Computed values

Q: What does r2SCAN with a full core hole give for the O atom (of those within 4 Å) whose 1s level changes most at an O vacancy (charge +2) in InGaZnO4 (amorphous) (remark: such values missed their lab check; a learned potential made the glass; some sites include a lasting rearrangement of the glass)?
A: The onset of the O K-edge absorption (where the cross-section reaches 0.25 Mb, with 1 eV broadening, calibrated to ZnO's measured peak, mean over 71 sites) is 531.89 eV, the onset of the O K-edge absorption (where the cross-section reaches 0.25 Mb, with 1 eV broadening, calibrated to ZnO's measured peak, lowest of 71 sites) is 530.88 eV, the onset of the O K-edge absorption (where the cross-section reaches 0.25 Mb, with 1 eV broadening, calibrated to ZnO's measured peak, highest of 71 sites) is 532.91 eV, the scatter (1σ) of the onset of the O K-edge absorption (over 71 sites) is 0.45 eV and the onset of the O K-edge absorption (where the cross-section reaches 0.25 Mb, with 1 eV broadening, calibrated to ZnO's measured peak, mean over the 5 sites where it's bonded to 2 In and 1 Ga) is 531.38 eV.